Simulation summary

Cl diffusion along the (10-11)[1-210] symmetric tilt grain boundary in hcp Ru was studied in PBEsol (remark: the same calculation in r2SCAN missed its lab check), where its segregation energy referenced to the solute's lowest-energy site in bulk Ru (negative values favor segregation) equals -0.72 eV.